Simulation summary

hexagonal Ba2ScCAs (P-6m2, hexagonal); PET-OMat-S (machine-learned potential) (remark: without LO-TO splitting); highest zone-center phonon frequency 267 cm-1
TiPdSi2 (Pmn21); PET-OMat-S (machine-learned potential) (remark: without LO-TO splitting); highest zone-center phonon frequency 373 cm-1
hexagonal TaNbC2 (P-6m2, hexagonal); SevenNet-0 (machine-learned potential) (remark: without LO-TO splitting); highest zone-center phonon frequency 611 cm-1
MgInAlO4 (R3m); MACE-MPA-0 (machine-learned potential) (remark: without LO-TO splitting); highest zone-center phonon frequency 670 cm-1
Th2Al (I4/mcm); DFT (PBEsol) (remark: without LO-TO splitting); highest zone-center phonon frequency 286 cm-1
rhombohedral In2GaAl2As5 (R3m, rhombohedral); PET-OMAD-S (machine-learned potential) (remark: without LO-TO splitting); highest zone-center phonon frequency 362 cm-1
monoclinic MnRhP4 (P2/m, monoclinic); DFT-LDA (remark: without LO-TO splitting); highest zone-center phonon frequency 471 cm-1
SnGeSb2Te5 (Cm); DFT (PBE) (remark: without LO-TO splitting); highest zone-center phonon frequency 139 cm-1
rhombohedral GaBP2 (R3m, rhombohedral); PET-OMat-S (machine-learned potential) (remark: without LO-TO splitting); highest zone-center phonon frequency 709 cm-1
rhombohedral Cd2Zn3S3Te2 (R3m, rhombohedral); Stillinger-Weber (force field) (remark: without LO-TO splitting); highest zone-center phonon frequency 437 cm-1
trigonal SnGe2SeTe2 (P3m1, trigonal); DFT (PBE) (remark: without LO-TO splitting); highest zone-center phonon frequency 172 cm-1
tetragonal HfCo2Si (P4/mmm, tetragonal); PET-OMat-S (machine-learned potential) (remark: without LO-TO splitting); highest zone-center phonon frequency 336 cm-1
HfMoCN (P3m1); MACE-MPA-0 (machine-learned potential) (remark: without LO-TO splitting); highest zone-center phonon frequency 534 cm-1
CuFeSe2 (P3m1); MACE-MPA-0 (machine-learned potential) (remark: without LO-TO splitting); highest zone-center phonon frequency 237 cm-1
trigonal MnSiSb2 (P3m1, trigonal); DFT (PBEsol) (remark: without LO-TO splitting); highest zone-center phonon frequency 364 cm-1
Ga2Al3P2As3 (Cm); DFT (PBEsol) (remark: without LO-TO splitting); highest zone-center phonon frequency 421 cm-1
tetragonal CoAgAl2 (P4/mmm, tetragonal); DFT (PBEsol) (remark: without LO-TO splitting); highest zone-center phonon frequency 356 cm-1
orthorhombic TiNbSi4 (F222, orthorhombic); SevenNet-0 (machine-learned potential) (remark: without LO-TO splitting); highest zone-center phonon frequency 336 cm-1
rhombohedral InAlO3 (R3m, rhombohedral); DFT (PBE) (remark: without LO-TO splitting); highest zone-center phonon frequency 629 cm-1
orthorhombic PdNiGeSi (Pmm2, orthorhombic); SevenNet-0 (machine-learned potential) (remark: without LO-TO splitting); highest zone-center phonon frequency 278 cm-1
monoclinic YSc2In2N5 (C2/m, monoclinic); SevenNet-l3i5+D3(BJ) (machine-learned potential) (remark: without LO-TO splitting); highest zone-center phonon frequency 553 cm-1
Pt2GeSi (P4mm); MACE-MPA-0 (machine-learned potential) (remark: without LO-TO splitting); highest zone-center phonon frequency 305 cm-1
hexagonal AuCuSn2 (P-6m2, hexagonal); r2SCAN meta-GGA (remark: without LO-TO splitting); highest zone-center phonon frequency 224 cm-1
monoclinic GeSi2C2Sn (Cm, monoclinic); PET-OMAD-S (machine-learned potential) (remark: without LO-TO splitting); highest zone-center phonon frequency 770 cm-1